Computed values

HSE06 gives orthorhombic Ti5Pt3 (space group Cmmm, #65) a N(E) within ~0.4 eV of E_F of 0.761 states/eV per atom.

PBEsol gives FrK2NbO4 (space group I-42m) an effective mass of electrons of 0.51 m₀.

HSE06 predicts that a neutral Zn-on-Mg antisite (site 1 of 3) in Mg7Zn (space group P-6m2) (48-atom cell) (remark: doubtful) has a N(E) within ~0.4 eV of E_F of 0.282 states/eV per atom.

vdW-DF-C09 predicts that the (1 1 0) surface of tetragonal HfPdCu (space group P4/mmm, #123) (4.7 Å film) (remark: doubtful: it includes the strain energy of another functional's geometry) has a surface formation energy of 2.07 J m⁻².

PET-OMat-S (machine-learned potential) predicts that the (0 0 1) surface of monoclinic KNaZnSe2 (space group C2/c, #15) (10.8 Å film) has a surface formation energy of 0.22 J m⁻².

r²SCANh gives scheelite calcium tungsten oxide a calculated largest E_g near the Fermi energy of 5.532 eV and a calculated HOMO-LUMO energy gap ΔE_HL of 5.532 eV.

MACE-MPA-0 (machine-learned potential) gives orthorhombic TiTaNi2AlSi3 (space group Pmm2, #25) an incompressibility of 163 GPa.

r²SCAN predicts that Nb replacing W in tetragonal ordered W0.5Mo0.5Ni (space group P4/mmm, #123) (1 in 8) has a unit cell dimension a of 3.733 angstrom, a c lattice constant of 3.744 angstrom, a mean dopant–neighbour distance over the 12 closest atoms of 2.671 angstrom and a change in cell volume per atom of 0.407 %.

PBEsol gives the (100) surface of YPdAuAg (space group I-4m2) (6.2 Å film) an electron work function of 3.88 eV.

mBEEF gives rhombohedral Ga3As2Sb (space group R3, #146) a calculated HOMO-LUMO energy gap ΔE_HL of 0.027 eV.

PBEsol predicts that the (1 0 0) surface of orthorhombic Pd2In (space group Pnma, #62) (5.6 Å film) (remark: doubtful) has a N(E) within ~0.2 eV of E_F of 0.576 states/eV per atom.

r²SCAN gives Pt3Si (space group C2/m) a N(E) within ~0.4 eV of E_F of 0.309 states/eV per atom.

N12 predicts that Ti2GaN (space group P63/mmc) has a N(E) within ~0.4 eV of E_F of 0.461 states/eV per atom.

r²SCAN predicts that neutral interstitial H in tetragonal InGa2P3 (space group P-4m2, #115) (24-atom cell) has a max. displacement of host atoms of 0.407 angstrom.

r²SCAN gives monoclinic ordered Si0.5Ge0.5N2 (space group P21/c, #14) a mixing energy relative to SiN2 and GeN2 in the Pa-3 structure of 16.13 meV/atom.

HSE06 predicts that the (11-20) surface of HfZr2N (space group R-3m) (8.0 Å film) has an electron work function of 3.06 eV.

r²SCAN+rVV10 predicts that a neutral Br vacancy in Cs2NaAsBr6 (space group Fm-3m) (30-atom cell, from the pure elements) (remark: doubtful: it includes the strain energy of another functional's geometry) has an E_f of 2.52 eV.

HSE06 predicts that the (1 1 1) surface of AuCu3-type YTl3 (8.1 Å film) has an electron work function of 3.77 eV.

PBEsol predicts that the (1 0 0) surface of orthorhombic La2Ru2Al (space group Immm, #71) (6.0 Å film) (remark: doubtful) has a N(E) within ~0.2 eV of E_F of 0.765 states/eV per atom.

PBEsol gives Ni substituting for Cu in PdCuF6 (space group R-3) (1 in 4) a N(E) within ~0.4 eV of E_F of 0.346 states/eV per atom, a spin polarization near E_F of -85.08 %, a total spin magnetic moment of the cell of 5 μB and a max. atomic spin moment m_s of 1.593 μB.

r²SCAN predicts that the (1 0 0) surface of monoclinic Ag3Al (space group C2/m, #12) (10.0 Å film) has a mean NN distance of 2.781 angstrom, a vertical distance between the film's topmost and bottommost nuclei of 8.120 angstrom and a minimum interatomic distance of 2.753 angstrom.

r²SCAN gives the (1 0 0) surface of tetragonal SrRh2SiAs (space group I4mm, #107) (4.1 Å film) an electron work function of 3.93 eV.

PBEsol gives the (10-10) surface of trigonal rubidium iron molybdate (space group P-3, #147) (4.9 Å film) (remark: not the ground state) a mean NN distance of 1.840 angstrom, a vertical distance between the film's topmost and bottommost nuclei of 5.519 angstrom and a minimum interatomic distance of 1.693 angstrom.

optB88-vdW predicts that Pb substituting for Tl in Na2YTlBr6 (space group R3) (1 in 4) has a total spin magnetic moment of the cell of 0.999 μB and a max. atomic spin moment m_s of 0.325 μB.